Simulation summary

- FeGeMoO6 (P42nm, no. 102): DFT-HSE06 calculated band gap 2.2 eV
- CaSe8Y6 (Fm-3m, no. 225): DFT-HSE06 calculated band gap 0.0 eV